- zinc-blende copper(I) chloride(110) surface (F-43m), thickness t = 5.6 Å: DFT (PBEsol) E_surf 0.0 J/m^2
- NbC (P63/mmc), (10-10) surface, 5.4 Å film: DFT (r2SCAN) E_surf 2.5 J/m^2 [expt.: NbC (Fm-3m): mean surface energy 2.35 J/m²]
- Pt-Ni-Al compound PtNiAl2 (Pmn21), (100) surface plane, thickness t = 8.3 Å: SCAN (remark: doubtful: it includes the strain energy of another functional's geometry) E_surf 2.0 J/m^2
- TiNiGe (Pnma), (010) surface, 3.8 Å film: DFT (PBE) E_surf 1.8 J/m^2
- IrWO5 (Amm2), (010) surface, 5.9 Å film: PET-OMat-S (machine-learned potential) E_surf 0.8 J/m^2
- gallium aluminum phosphide (Ga3Al2P5) (R3m), (11-20) surface plane, thickness t = 5.8 Å: PET-OMAD-S+D3(BJ) (machine-learned potential) E_surf 1.3 J/m^2
- Ag-In compound Ag2In (R3m), (11-20) surface plane, thickness t = 9.1 Å: DFT-LDA E_surf 0.8 J/m^2
- hcp copper(10-11) surface, thickness t = 9.8 Å: DFT (PBEsol) E_surf 2.1 J/m^2 [expt.: Cu (Fm-3m): mean surface energy 1.67 J/m² (solid-vapour, used for boundary data at 1065 C)]